Simulation summary

crystal  symmetry  measured  functional  result
SrThN4  C2/m  -  DFT (r2SCAN)  mass density 7.33 g/cm3; formation energy ΔEcp relative to the most competing phases 163 meV atom⁻¹; cohesive energy 5.36 eV/atom; total density of states (TDOS) at EF 0.41 per eV per atom
rhombohedral LaCuO3  -  -  r2SCAN+rVV10  mass density 7.32 g/cm3; formation energy ΔEcp relative to the most competing phases -50 meV atom⁻¹; cohesive energy 5.72 eV/atom
monoclinic Fe2SbSe4Cl  C2/c, No. 15  -  r2SCAN+rVV10  mass density 4.90 g/cm3; cohesive energy 3.53 eV/atom
tetragonal calcium dioxide  I4_1/acd, No. 142  CaO2 (I4/mmm): density 3.23 g/cm³  DFT (r2SCAN)  mass density 3.16 g/cm3; formation energy ΔEcp relative to the most competing phases 61 meV atom⁻¹; cohesive energy 4.69 eV/atom
hexagonal LaPdCu  P6_3/mmc, No. 194  -  DFT (r2SCAN)  mass density 7.92 g/cm3; cohesive energy 4.54 eV/atom; total density of states (TDOS) at EF 0.617 per eV per atom
tetragonal Li5Co3As4  P-42m, No. 111  -  DFT (r2SCAN)  mass density 4.73 g/cm3; formation energy ΔEcp relative to the most competing phases 56 meV atom⁻¹; cohesive energy 3.28 eV/atom; total density of states (TDOS) at EF 0.46 per eV per atom
rhombohedral Ni3Cr2O8  R-3m, No. 166  -  r2SCAN+U  mass density 4.97 g/cm3; formation energy ΔEcp relative to the most competing phases 90 meV atom⁻¹
tetragonal Cs2(N3)Br  P4/mbm, No. 127  -  r2SCAN+rVV10  mass density 4.03 g/cm3; formation energy ΔEcp relative to the most competing phases -7 meV atom⁻¹; cohesive energy 3.77 eV/atom